| Compound | Symmetry | Case | Method | Remark | Result |
|---|---|---|---|---|---|
| reaction Ru(CH2CHCH2)2(cod)* → Ru(CH2CHCH2)(CH2CHCH)(cod)* + H* on Ru(0001) | - | cod: 1,5-cyclooctadiene | optB88-vdW//rev-vdW-DF2 | this method puts whole depositions too far uphill | reaction energy (each species adsorbed separately) -2.20 eV |
| amorphous InGaZnO4 quenched at 3 K/ps | - | In atom (bonded to 5 O; to 4 O without the defect; 3.46 Å from the defect) at an O vacancy holding one H (charge -1; as H on metal; the missing O was bonded to 3 Ga; nearest metals Ga at 1.9 Å, Ga at 2.4 Å, Ga at 2.5 Å, Ga at 2.7 Å and Zn at 3.4 Å) | DFT (r2SCAN) | such values missed their lab check, which had only other elements; a learned potential made the glass; it may ionize in a larger cell; metals trap two of the electrons, and in HSE06 such forms are almost never as stable as charge +1 | quadrupole coupling C_Q of ¹¹⁵In 149 MHz; field-gradient asymmetry η 0.36 |
| α-cristobalite SiO2(101) with 4.9 single silanols per nm² | - | band of the C-C stretch of CH bonded to two C and Hf (mixed with the skeletal bend at HfH bonded to five C, N and O; the lower in wavenumber of 2 such; one mode per cell) at the reacting site after the step O-Hf(C5H5)(NMe2)2* → O-HfH(C5H5)(NMe2)* + MeN=CH2 (earlier: HfCp(NMe2)3 binds at O-H and loses NMe2 as HNMe2), 1.6 nm² cell | DFT-PBEsol | such values missed their lab check in r2SCAN+rVV10; the product may have lower forms | harmonic wavenumber 1135 cm-1 |
| monoclinic HfO2 | - | Al–vacancy defect pair (Al_Hf–V_O), global-minimum configuration found for each charge state | hybrid DFT (HSE06) | not checked against measurements | relaxation volume (charge -1, Fermi level at the valence band top) -4.9 Å³; relaxation volume (charge -1, Fermi level at the conduction band bottom) -5.0 Å³; slope of the formation energy with tensile biaxial strain in the (001) plane (charge -1, Fermi level at the valence band top) 121 meV/%; slope of the formation energy with tensile strain under uniaxial stress along [100] (charge -1, Fermi level at the valence band top) -12 meV/% |
| Mo(110) surface carrying 10.7 adsorbed bromine atoms per nm², with no termination before adsorption | - | reaction 1/2 Br2(g) → Br(surface), periodic surface cell, 0.84 nm² in area | rev-vdW-DF2//r²SCAN+rVV10 | r2SCAN+rVV10 missed its lab check | mean reaction energy (from zero up to this coverage) -2.01 eV; mean reaction energy (from 7.2 per nm² up to this coverage) -0.78 eV |
| diamond cubic Si | Fd-3m | interstitial vanadium (V, which isn't a vacancy), net spin 4 μB at charge +1 and 5 μB at charge 0 | HSE06 + one-dimensional multiphonon theory | the spin is unsure; this level is far from its measurements; other routes probably dominate; such values missed their lab check badly, and real capture can be far faster | direct multiphonon capture cross-section at 300 K (electron capture at charge +1) 5.5e-16 cm²; direct multiphonon capture cross-section at 150 K (electron capture at charge +1) 5.3e-16 cm²; direct multiphonon capture cross-section at 450 K (electron capture at charge +1) 6.5e-16 cm²; direct multiphonon capture coefficient at 300 K (electron capture at charge +1) 1.1e-08 cm³/s; activation energy of the capture cross-section near 300 K (electron capture at charge +1) 0.01 eV |